r2SCAN with HSE06 band edges predicts that Ca vacancy in Ca2Hf7O16 (R-3) has a spectral width of the emission at T = 300 K (e⁻ capture, initial q = -1) of 0.69 eV. HSE06 hybrid DFT gives a (001) slab of CrBa2O5 (No. 12) (O termination above CrO, from the bulk band edges) an ionization potential (IP) of 6.1 eV. r2SCAN with HSE06 band edges gives a missing bismuth atom in BiCaO3 (No. 14) (Wyckoff position 2a at (0, 0, 0), chemical potentials set by the host's decomposition phases) (remark: further charges may be stable; The perfect crystal gains by a distortion that a defect or a carrier set off in another calculation, so it is probably unstable at 0 K, and these numbers are for the undistorted form) a formation energy (charge +3, Fermi level at VBM) of -0.62 eV, a formation energy (charge +1, Fermi level at VBM) of 0.53 eV and a formation energy (charge -1, Fermi level at VBM) of 1.93 eV. r2SCAN+rVV10 with HSE06 band edges predicts that a bromine dopant on a selenium site in TeSe (No. 1) (Wyckoff position 1a (0.5, 0.23, 0.68)) (remark: further charges may be stable) has a transition level ε(+1/0) measured from the VBM of 0.73 eV and a transition level ε(+1/0) measured down from the CBM of 0.29 eV. r2SCAN+rVV10 predicts that a small electron polaron in CuYCaTeSe2 (No. 63) (remark: no self-trapped carrier was found) has an energy gain of the trapped state over the delocalized state of 0.00 eV. HSE06 hybrid DFT predicts that a missing cadmium atom in ZnCd2Te3 (No. 9) (Wyckoff position 4a (0, 0.08, 0)) has a transition level ε(+2/0) measured from the VBM of 0.17 eV, a transition level ε(+2/0) measured down from the CBM of 1.59 eV, a transition level ε(0/−2) measured from the VBM of 0.45 eV and a transition level ε(0/−2) measured down from the CBM of 1.32 eV. HSE06 hybrid DFT predicts that a missing rubidium atom in Mo4ThRb4O16 (No. 15) (crystallographic site 8f, atomic coordinates (0.23, 0.25, 0.65)) has a transition level ε(+1/−1) measured from the VBM of 1.05 eV and a transition level ε(+1/−1) measured down from the CBM of 4.10 eV. r2SCAN meta-GGA predicts that a (110) slab of Zn2OSe (No. 122) (Zn termination above OSe) has a direction-averaged surface stress (tensile positive) of 0.1 N/m. r2SCAN+rVV10 with HSE06 band edges predicts that C on As's site in SrLaAsSe (R3m) (in the growth that favours it most) has an energy of defect formation with the Fermi level at the gap centre of 1.81 eV. r2SCAN meta-GGA gives a nitrogen dopant on an oxygen site adjacent to a zinc dopant on a gallium site in β-gallium oxide (No. 12) a transition level ε(+3/+2) measured from the VBM of 0.22 eV, a transition level ε(0/−1) measured from the VBM of 1.13 eV and a transition level ε(−1/−2) measured from the VBM of 2.38 eV. r2SCAN meta-GGA predicts that a (01-12) slab of rhodium trifluoride (No. 167) (half a plane of F termination above F and Rh, from the bulk band edges) has an electron affinity χ of 6.8 eV. r2SCAN meta-GGA gives a (100) slab of Pd4Hf3P3 (No. 62) (HfP termination above Hf) a Δz of surface Hf (positive away from the slab center) of -0.19 Å and a Δz of surface P (positive away from the slab center) of 0.13 Å. r2SCAN meta-GGA gives the (001) surface of Sc4ZrO (C2/c) (ending in half a plane of Zr over Sc) a work function Φ of 3.1 eV. HSE06 hybrid DFT predicts that a gallium-on-germanium antisite in Ga2ZnGeN4 (No. 121) (remark: further charges may be stable) has a transition level ε(0/−1) measured from the VBM of 0.31 eV and a transition level ε(0/−1) measured down from the CBM of 2.68 eV. r2SCAN meta-GGA predicts that a random substitutional alloy of Ti3Al0.25Si0.75C2 (No. 194) has a formation energy of -0.9 eV/atom. r2SCAN with HSE06 band edges gives Sr vacancy in Sr2InTaO6 (I4/m) (remark: The perfect crystal gains by a distortion that a defect or a carrier set off in another calculation, so it is probably unstable at 0 K, and these numbers are for the undistorted form) a number of unpaired electrons per defect of charge +4 of 0.00, a number of unpaired electrons per defect of charge +3 of 1, a number of unpaired electrons per defect of charge +2 of 0.00, a number of unpaired electrons per defect of charge -1 of 1 and a number of unpaired electrons per defect of charge -2 of 0.00. r2SCAN meta-GGA predicts that IrLaBa2O6 (No. 84) has a formation energy of -2.5 eV/atom. r2SCAN meta-GGA gives a (001) slab of Co4Nd2Ba2O11 (No. 47) (2 O termination above Ba, from the bulk band edges) (remark: 4f levels left out) an electron affinity χ of 2.6 eV. r2SCAN+rVV10 with HSE06 band edges predicts that a gold self-interstitial in Au2SrS2 (No. 141) (at the chemical potential limit most favorable to the defect) has a formation energy (charge +3, Fermi level at VBM) of 0.95 eV, a formation energy (charge +2, Fermi level at VBM) of 0.32 eV, a formation energy (charge +1, Fermi level at VBM) of -0.01 eV, a formation energy (charge 0, Fermi level at VBM) of 1.66 eV, a formation energy (charge -1, Fermi level at VBM) of 3.63 eV and a formation energy (charge -2, Fermi level at VBM) of 5.90 eV. r2SCAN with HSE06 band edges predicts that a fluorine dopant on an oxygen site in silver orthosilicate (No. 86) (at the chemical potentials of the host's decomposition phases) has a formation energy (charge +1, Fermi level at VBM) of 0.29 eV. r2SCAN with HSE06 band edges predicts that an aluminum dopant on a zinc site in ZnCd4S5 (No. 160) (at the chemical potential limit most favorable to the defect) has a formation energy (charge +1, Fermi level at VBM) of -1.67 eV and a formation energy (charge 0, Fermi level at VBM) of 0.50 eV. HSE06 hybrid DFT gives interstitial hydrogen in layered perovskite lanthanum dititanate (No. 4) a zero-phonon line for hole capture in charge state 0 of 4.04 eV, an E_rel (h⁺ capture at q = 0) of 0.97 eV, an average phonon energy ⟨ħω⟩ for hole trapping at a defect of charge 0 of 84 meV, a S (Huang–Rhys, lower bound) for h⁺ capture at q = 0 of 11.5, a classical barrier ΔE_b for non-radiative hole capture in the 0 charge state of 2.44 eV and a peak photon energy emitted if hole capture by the 0 charge state is radiative of 3.07 eV. r2SCAN meta-GGA predicts that a (110) slab of NbTi7N8 (No. 225) (half a plane of Ti4N4 termination above Ti3NbN4) has a direction-averaged surface stress (tensile positive) of 0.5 N/m. r2SCAN with HSE06 band edges gives interstitial lithium in ReO3-type uranium trioxide (at the chemical potentials of the host's decomposition phases) (remark: The perfect crystal gains by a distortion that a defect or a carrier set off in another calculation, so it is probably unstable at 0 K, and these numbers are for the undistorted form) an energy of defect formation with the Fermi level at the gap centre of -0.33 eV. HSE06 hybrid DFT gives the (100) surface of ScNbCo2Bi2 (Pmn21) (ending in ScNbCo2Bi2 over ScNbCo2Bi2, from the bulk band edges) an ionization potential (IP) of 4.2 eV. HSE06 hybrid DFT predicts that interstitial O in Bi3SbO7 (P-1) has a transition level ε(0/−2) measured from the VBM of 1.23 eV and a transition level ε(0/−2) measured down from the CBM of 2.29 eV. HSE06 hybrid DFT predicts that Mg on In's site next to N on O's site in bixbyite In2O3 (Ia-3) has a total magnetization for charge state q = +2 of 2 μB, a total magnetization for charge state q = +1 of 1 μB and a total magnetization for charge state q = -1 of 1 μB. HSE06 hybrid DFT predicts that a (116) slab of Ca2YW2O12As (No. 88) (O termination above O, O and O, from the bulk band edges) has an electron affinity χ of 3.1 eV. r2SCAN+U gives Sr6ScCrB6O18 (No. 148) a hull distance of 0.0 meV/atom and a mass density of 4.25 g/cm^3. HSE06 hybrid DFT predicts that a (101) slab of Ca2GeB2O7 (No. 113) (O (out of BO3) termination above Ca, BO2 (out of BO3) and GeO, from the bulk band edges) has an ionization potential (IP) of 7.6 eV. r2SCAN meta-GGA predicts that a (11-20) slab of gadolinium aluminate (No. 167) (2 O termination above O) has a surface energy per unit area of 1.6 J/m^2. r2SCAN with HSE06 band edges gives an antimony dopant on a silicon site in osmium sesquisilicide (No. 60) (Wyckoff 8d, x = 0.13, y = 0.4, z = 0.4) a transition level ε(+1/0) measured from the VBM of 1.42 eV and a transition level ε(+1/0) measured down from the CBM of 0.00 eV.